Formula & Space group & System & Method & Calculated band gap [eV] & experimental value \\
\hline
Sr$_{2}$PdNiAs$_{4}$ & Pm, no. 6 & - & HSE & 0.00 & - \\
Ag2Al2S3Te & C2 & - & HSE & 2.63 & - \\
Zn$_{2}$ZrSn$_{3}$O$_{10}$ & Cm, no. 8 & - & r2SCANh & 3.27 & - \\
TaPd$_{6}$Cu$_{5}$ & Cmmm, no. 65 & (010)-oriented surface, 17.6 Å film & HSE & 0.00 & - \\
AgBiF$_{4}$ & P4/mmm, no. 123 & - & LAK & 2.44 & - \\
Sc$_{2}$CrH$_{6}$ & Fm$\bar{3}$m, no. 225 & (111)-oriented surface, 3.7 Å film & DFT-LDA & 0.76 & - \\
CrB-type ZrSi & - & (100)-oriented surface, 5.6 Å film & HISS & 0.00 & bulk ZrSi (phase not stated): band gap 0 eV (metallic, no gap) \\
Ni$_{5}$Cu & P$\bar{6}$m2, no. 187 & (11$\bar{2}$0)-oriented surface, 6.1 Å film & HSE & 0.00 & - \\
antimonselite (Sb$_{2}$Se$_{3}$) & - & - & rev-vdW-DF2 & 0.79 & band gap 1.2 eV (orthorhombic, 0 K, approximate) \\
LiInSe$_{2}$ & R$\bar{3}$m, no. 166 & - & HSEsol & 1.53 & LiInSe2 (orthorhombic, Pna21): band gap 2.86 eV (direct) \\
La$_{2}$CuSi & R3m, no. 160 & (11$\bar{2}$0)-oriented surface, 6.3 Å film & HSE & 0.00 & - \\
Hf$_{5}$ZrRu$_{6}$ & Cmmm, no. 65 & (010)-oriented surface, 6.8 Å film & HSE & 0.00 & - \\